{"compound": "HfMoN2 (hafnium molybdenum nitride)", "space_group": "P-6m2", "method": "PBEsol", "cell volume per atom [Å3/atom]": 12.3}
{"compound": "BaPd2PAs", "space_group": "P4mm", "method": "PBE", "cell volume per atom [Å3/atom]": 21.9}
{"compound": "Rb4PtPdC4", "space_group": "P-3m1", "system": "+1.5% biaxial strain in the (0001) plane", "method": "PBEsol", "cell volume per atom [Å3/atom]": 26.5}
{"compound": "Tl8C4Te2SeS", "space_group": "R3m", "system": "-2% biaxial strain in the (11-20) plane", "method": "PET-OMat-S+D3(BJ) (machine-learned potential)", "cell volume per atom [Å3/atom]": 24.5}